Formula, Symmetry, Functional, Maximum phonon frequency ω_max at the Gamma point (no NAC) [cm^-1], Position of the strongest Raman peak [cm^-1], Raman efficiency of the most intense line above 50 cm⁻¹ [10⁻⁹ per cm and steradian], Total Raman dS/dΩ (non-LO modes with ω > 50 cm⁻¹) [10⁻⁹ per cm and steradian], Integrated intensity of the strongest Raman peak relative to the total above 50 cm⁻¹ (LO modes excluded) [%]
Cs3PdH3, P4/mmm, DFT-r2SCAN, 1782, 264, 1006.1, 1127.6, 89